zinc-blende ZnTe, Al incorporated on the Zn sublattice, charge +1 / HSE / on-site force constant of Al (in any direction): 8.4 eV/Å²